DFT results

[HSE06] defect chalcopyrite manganese gallium sulfide: free path beyond which half of the heat is carried at 300 K by the Boltzmann equation in HSE06 = 128.6 nm, share of the heat-carrying phonons' scattering that is by four-phonon collisions at 300 K by the Boltzmann equation in HSE06 = 10.0 %
[r2SCAN] rhombohedral CaCoAl4As2 in R-3m, #166: volume = 18.8 Å³ per atom